Calculated properties

amorphous-phase SiO₂, θ(F) = 4.1 nm⁻², ligand transfer F* + SiCl2(CH3)2 → Cl* + SiFCl(CH3)2, which hands Cl to a top Si atom (originally bonded to 3 O and 1 F), 1.45 nm² surface cell by ωB97M-V//r2SCAN+rVV10 (remark: r2SCAN+rVV10 missed its lab check on barriers; one patch of a glass that a learned potential made) => activation barrier (from the adsorbed state) 1.91 eV, transition-state energy (relative to the separated reactants) 1.32 eV, reverse barrier (from the adsorbed products) 1.52 eV, overall barrier (largest rise from any state to a later one, desorption included) 1.91 eV
H-covered Si(110), reaction GeCl2(g) + H* → GeHCl2* (insertion in a surface bond) at a surface Si atom, 1.25 nm² cell by ωB97M-V//r2SCAN+rVV10 (remark: not checked against measurements) => activation barrier (from the adsorbed state) 1.45 eV, transition-state energy (relative to the separated reactants) 0.99 eV, reverse barrier 1.82 eV, overall barrier (largest rise from any state to a later one) 1.45 eV